First-principles data

formula; system; method; remark; intensity-weighted band center in the harmonic approximation [1/cm]
(101) surface of α-cristobalite SiO₂ with 4.9 Q³ silanols/nm²; "band of the rock of CH3 bonded to N (the lower in wavenumber of 2 such; 4 modes per cell) at the reacting site after the step O-H* + Hf(NEtMe)4 → O-Hf(NEtMe)3* + HNEtMe, slab model with a cell area of 1.6 nm²"; rev-vdW-DF2; "such values missed their lab check in r2SCAN+rVV10; the product may have lower forms"; 1089